MnPt8Ga7Sn8 (F-43m)
functional: r2SCAN
volumetric mass density: 10.57 g/cm3
energy relative to competing phases: 2 meV per atom
cohesive energy E$_{c}$: 4.48 eV per atom
density of states at the Fermi level: 0.36 per eV per atom

ZrGe (No. 225)
functional: r2SCAN
calculated band gap: 0.0 eV
experimental value: ZrGe (Pnma): band gap 0 eV (metallic, no gap)